DFT results

C12H8AgN5O3 in C2, #5 by r2SCAN+D3(BJ) => effective mass of electrons 2.52 m_e
Pb3GeTeSSe2 in C2/m, #12, at the lattice parameters of Pb3SnTeSSe2 by DFT-r2SCAN => effective mass of electrons 0.18 m_e
SrAg2SiTe3Se in P1 by HSE12 => effective mass of electrons 0.34 m_e
ferroelectric LiTaO3 in R3c, #161 by LAK => effective mass of electrons 1.05 m_e
Te2Se in P6_3mc, #186 by r2SCAN+D3(BJ) => effective mass of electrons 0.12 m_e
CaHF in Pmmn by vdW-DF-C09 => effective mass of electrons 0.71 m_e
H5NCl2 in Imm2, #44, [010]–[001] shear strain: +1.8% by rev-vdW-DF2 => effective mass of electrons 0.46 m_e
C16H12N2O8PtS4 in P-1, #2, at 2 GPa by DFT (LDA) => effective mass of electrons 1.11 m_e
Cs2SnCl4I2 in I4/mmm, #139 by OFR2 => effective mass of electrons 0.40 m_e
NaBaTiBiO6 in F-43m, #216, (001) plane strained biaxially by -0.5% by DFT-r2SCAN (remark: doubtful) => effective mass of electrons 0.35 m_e
C16H4F10N4 in P-1 by rVV10 (remark: doubtful) => effective mass of electrons 3.31 m_e
ordered RbTa0.5Nb0.5O3 in Imm2, #44, [010]–[100] shear strain: +3.38% by TASK => effective mass of electrons 0.62 m_e